Calculated properties

According to HSE06 (relaxed in HSE06), H_O (one H on an O site) in amorphous In-Ga-Zn oxide with In:Ga:Zn = 4:1:1 (averaged over sites) (remark: a learned potential made the glass; not checked against measurements) has a ΔE per H for filling the vacancy from H2(g), q = +2 (empty) → +1 (filled), EF = E_CBM (negative = favorable) of 0.09 eV.